Computed values

Calculations on TaOI3 (space group C2/m) with r2SCAN+rVV10 yield a formation energy of -1.26 eV atom⁻¹.